DFT results

[MACE-MPA-0 (machine-learned potential)] Zr2InN (zirconium indium nitride) (R-3m, rhombohedral): formation energy = -1.09 eV per atom
[r2SCAN] As4Ga6InSb3 (Cm, monoclinic): formation energy = -0.32 eV per atom
[r2SCAN-L] AlGa2PSb2 (P3m1, trigonal) (remark: doubtful: it includes the strain energy of another functional's geometry): formation energy = -0.26 eV per atom
[HSE06] NbSi5C6 (P3m1): formation energy = -0.14 eV per atom
[LDA] SrNiAuAg (R3m) (remark: doubtful: it includes the strain energy of another functional's geometry): formation energy = -0.17 eV per atom
[HSE06] Y3MgPt4Sb4 (yttrium magnesium platinum antimonide) (P-43m, cubic) (remark: doubtful: it includes the strain energy of another functional's geometry): formation energy = -1.28 eV per atom
[mBEEF] RbAlIn2Cl6 (R3) (remark: doubtful: it includes the strain energy of another functional's geometry): formation energy = -1.50 eV per atom
[AM05] Pb6S5Te (C2/m): formation energy = -0.44 eV per atom
[r2SCAN] InB2P3 (P3m1): formation energy = -0.09 eV per atom
[r2SCAN] YSc2Al2N5 (I4/mmm): formation energy = -1.56 eV per atom
[LDA] CsMgZn3As3 (cesium magnesium zinc arsenide) (Pmm2, orthorhombic) (remark: doubtful: it includes the strain energy of another functional's geometry): formation energy = -0.38 eV per atom
[PET-OMAD-S+D3(BJ) (machine-learned potential)] Ag3SSe3V (R3m, rhombohedral): formation energy = -0.18 eV per atom
[LDA] Pt5AlSi (platinum aluminum silicide) (P4/mmm, tetragonal): formation energy = -0.71 eV per atom
[vdW-DF-cx] AgMg2GaO4 (I-42m): formation energy = -2.01 eV per atom
[r2SCAN+rVV10] ZnMn3Te4 (R3m) (remark: not the ground state; doubtful: it includes the strain energy of another functional's geometry): formation energy = -0.52 eV per atom
[MACE-MPA-0 (machine-learned potential)] intermetallic MgAg6Al (P-6m2, hexagonal): formation energy = -0.12 eV per atom